First-principles data

A 2D slab of PbTe2Zn (strained +0.5% along both in-plane axes) was studied in AM05 (remark: without LO-TO splitting), where its top optical phonon equals 203 cm-1.

Within GFN1-xTB (tight binding), monoclinic AlGa3N4 [No. 6] (Pm chemical order, 38% hetero-pairs) is found to have a volume of 12.8 Å³/atom.

Within optB88-vdW, CdSnSi2O6 [C2/c] (+1.2% biaxial strain in the (001) plane) is found to have a calculated smallest direct gap of 3.042 eV.

trigonal MoReS8W2 [No. 156] (-1.6% (0001) biaxial strain) was studied in PBE+D3(BJ), where its volume equals 16.8 Å³/atom.